compound	symmetry	case	functional	remark	result
β-Si3N4	P63/m	interstitial Ti, charge +1, spin 3/2, about S6 symmetry, nucleus: Si with 4 N at 1.72 to 1.76 Å, 3.47 Å from the atom with the most spin, mean of 6 alike	DD-PBE0 on HSE06 geometries	-	net spin within the atom's Voronoi cell 0.008 electrons
alpha-quartz SiO₂	-	silver substituting for silicon, charge -2, spin 1/2, about C2 symmetry, nucleus: Si with 4 O at 1.56 to 1.65 Å, 3.16 Å from the atom with the most spin, mean of 2 alike	HSE	-	net spin within the atom's Voronoi cell 0.004 electrons; spin-up minus spin-down p occupation in the atom's PAW sphere 0.001 electrons; N_d↑ − N_d↓ in the atom's PAW sphere 0.003 electrons
monoclinic ordered Hf₀.₅Zr₀.₅O₂	Pc	titanium substituting for hafnium, polar orthorhombic phase, Hf and Zr in alternate (001) planes, charge -1, spin 1/2, about C1 symmetry, nucleus: Zr with 7 O at 2.05 to 2.25 Å, 3.42 Å from the atom with the most spin	r2SCAN on HSE06 geometries	-	net spin within the atom's Voronoi cell 0.004 electrons
4H-SiC	P63mc	Cr on Si's site, 4H polytype, charge 0, spin 1, on the quasi-cubic site of Si, about C3v symmetry, nucleus: Si with 4 C at 1.88 to 1.89 Å, 3.07 Å from the atom with the most spin, mean of 9 alike	DD-PBE0 on HSE06 geometries	-	net spin within the atom's Voronoi cell 0.009 electrons
orthorhombic Si₂N₂O	Cmc2₁	complex formed by a nitrogen vacancy and hydrogen at an interstitial site, charge +1, spin 1/2, about C1 symmetry, nucleus: Si with 1 O at 1.60 Å and 2 N at 1.69 to 1.71 Å, with the most spin	DD-PBE0 on HSE06 geometries	this charge is never the stable one	net spin within the atom's Voronoi cell 0.258 electrons
baddeleyite-type HfO₂	-	copper at an interstitial site, charge 0, spin 1/2, about C1 symmetry, nucleus: Cu with 4 O at 1.95 to 2.37 Å and 4 Hf at 2.57 to 2.74 Å, part of the defect and with the most spin	HSE	this charge is never the stable one	net spin within the atom's Voronoi cell 0.262 electrons; s-projected spin magnetization within the atom's PAW sphere 0.074 electrons; spin-up minus spin-down p occupation in the atom's PAW sphere 0.031 electrons; N_d↑ − N_d↓ in the atom's PAW sphere 0.013 electrons
Si	-	complex formed by substitutional carbon and fluorine at an interstitial site, charge 0, spin 1/2, about Cs symmetry, nucleus: Si with 4 Si at 2.35 to 2.39 Å, 5.14 Å from the atom with the most spin	HSE	this charge is never the stable one; probably depends on the cell's size	net spin within the atom's Voronoi cell 0.021 electrons; s-projected spin magnetization within the atom's PAW sphere 0.005 electrons; spin-up minus spin-down p occupation in the atom's PAW sphere 0.005 electrons
hexagonal La₂O₃	P-3m1	nitrogen substituting for oxygen, charge 0, spin 1/2, on the O site with 6 La at a mean 2.73 Å, about D3d symmetry, nucleus: La with 6 O at 2.35 to 2.73 Å and 1 N at 2.76 Å, 2.76 Å from the atom with the most spin, mean of 6 alike	HSE	-	net spin within the atom's Voronoi cell 0.006 electrons; spin-up minus spin-down p occupation in the atom's PAW sphere 0.003 electrons; f-orbital spin population in the atom's PAW sphere 0.002 electrons
zinc blende Si₀.₅Ge₀.₅	F-43m	complex formed by boron substituting for germanium and a silicon vacancy, an ordered alloy, charge 0, spin 1/2, about Cs symmetry, nucleus: Si with 4 Ge at 2.40 to 2.41 Å, 2.4 Å from the atom with the most spin, mean of 2 alike	DD-PBE0 on HSE06 geometries	-	net spin within the atom's Voronoi cell 0.043 electrons
ZnO	-	platinum substituting for zinc, charge +2, spin 1, about C3v symmetry, nucleus: Pt with 5 O at 2.00 to 2.03 Å, part of the defect and with the most spin	HSE	the ground state is unsure	net spin within the atom's Voronoi cell 1.062 electrons; s-projected spin magnetization within the atom's PAW sphere -0.005 electrons; spin-up minus spin-down p occupation in the atom's PAW sphere 0.024 electrons; N_d↑ − N_d↓ in the atom's PAW sphere 0.956 electrons
diamond (C)	-	substitutional aluminum, charge +1, spin 1, about C3v symmetry, nucleus: C with 4 C at 1.53 to 1.55 Å, 2.35 Å from the atom with the most spin, mean of 9 alike	r2SCAN on HSE06 geometries	probably depends on the cell's size	net spin within the atom's Voronoi cell 0.031 electrons
tetragonal SrTiO₃	-	aluminum substituting for titanium, charge 0, spin 1/2, about C1 symmetry, nucleus: O with 1 Al at 1.91 Å, 1 Ti at 1.91 Å and 3 Sr at 2.74 to 2.78 Å, 2.62 Å from the atom with the most spin	r2SCAN on HSE06 geometries	this charge is never the stable one; some of the distortion may be the host's own	net spin within the atom's Voronoi cell 0.082 electrons
monoclinic ZrO2	P21/c	vacancy of O next to interstitial H, charge -2, spin 1/2, on the O site with 4 Zr at a mean 2.21 Å, about C1 symmetry, nucleus: Zr with 6 O at 2.11 to 2.29 Å, with the most spin	DD-PBE0 on HSE06 geometries	-	net spin within the atom's Voronoi cell 0.268 electrons
GaAs	-	complex formed by an arsenic vacancy and hydrogen at an interstitial site, charge +1, spin 1/2, about Cs symmetry, nucleus: Ga with 4 As at 2.45 to 2.46 Å, 4.08 Å from the atom with the most spin	r2SCAN on HSE06 geometries	this charge is never the stable one	net spin within the atom's Voronoi cell 0.027 electrons
rutile SnO₂	P4₂/mnm	tin vacancy, charge -1, spin 1/2, about C1 symmetry, nucleus: Sn with 6 O at 2.01 to 2.39 Å, 2.39 Å from the atom with the most spin	PBEsol on HSE06 geometries	the state is in doubt	net spin within the atom's Voronoi cell -0.001 electrons
zircon-type HfSiO₄	-	complex formed by hydrogen at an interstitial site and hydrogen at an interstitial site, charge -1, spin 1/2, about C2 symmetry, nucleus: Hf with 8 O at 2.11 to 2.31 Å, 3.1 Å from the atom with the most spin, mean of 2 alike	HSE	this charge is never the stable one	net spin within the atom's Voronoi cell 0.002 electrons; N_d↑ − N_d↓ in the atom's PAW sphere 0.002 electrons
monoclinic Ga₂O₃	-	iron substituting for gallium, charge 0, spin 5/2, on the Ga site with 6 O at a mean 2.00 Å, about Cs symmetry, nucleus: Fe with 6 O at 1.96 to 2.12 Å, part of the defect and with the most spin	r2SCAN on HSE06 geometries	-	net spin within the atom's Voronoi cell 4.200 electrons